Calculations on Sc3AsTe3 in P21/m (temperature: 300) with Boltzmann equation in PET-MAD, on a structure that the potential relaxed and DFT didn't (remark: without scattering by electrons) yield a mean phonon thermal conductivity κ$_{ph}$ at 300 K from the Peierls-Boltzmann equation with a learned interatomic potential of 3.71 W/(m·K), a lattice thermal conductivity along the most conductive direction at 300 K from the Boltzmann transport equation with a machine-learned potential of 5.18 W/(m·K), a lattice contribution to the thermal conductivity at 300 K, minimized over direction (Boltzmann equation, ML interatomic potential) of 2.59 W/(m·K), a κ$_{L}$,max/κ$_{L}$,min at 300 K (MLIP, BTE) of 2.00, a Tr(κ$_{L}$)/3 of the isotope-pure crystal at 300 K from the phonon Boltzmann equation with an ML interatomic potential of 3.78 W/(m·K) and a 300 K lattice thermal conductivity (LTC) along a from the Peierls–Boltzmann equation using a machine-learned potential of 2.68 W/(m·K).

Calculations on LiNbO3-type LiTaO$_{3}$ (temperature: 300) with DFT-HSE06 yield a HSE06 BTE lattice thermal conductivity κ$_{L}$ in the best-conducting direction at 300 K of 7.25 W/(m·K), a κ$_{L}$,avg (300 K, isotopically pure, BTE, HSE06) of 5.97 W/(m·K), a four-phonon scattering fraction for heat-carrying phonons at 300 K (BTE, HSE06) of 8.0 %, a κ-weighted median phonon MFP (HSE06, BTE, 300 K) of 17.3 nm, a κ$_{lat}$ (a axis, 300 K, HSE06 BTE) of 5.31 W/(m·K) and a lattice thermal conductivity along the b axis at 300 K from the Boltzmann transport equation with HSE06 of 5.31 W/(m·K). In the lab, LiTaO3 (R3c) shows a thermal conductivity of 4.4 W/(m K) (trigonal).

With DFT-r2SCAN, we obtain for BaWN$_{3}$ in P2$_{1}$/c a magnetization M of 0.00 μ_B/atom.

Calculations on CoCu$_{3}$Al$_{4}$ in P4/mmm with DFT-r2SCAN yield a magnetization M of 0.00 μ_B/atom.